DFT results

Within MACE-MPA-0 (machine-learned potential), Sc4HfGeSi2O14 in Cm is found to have a volume of 12.8 Å³/atom.

Within GGA-PBEsol, Bi$_2$FeLaO$_6$ in R3 (P = 20 GPa) is found to have a volume of 12.5 Å³/atom.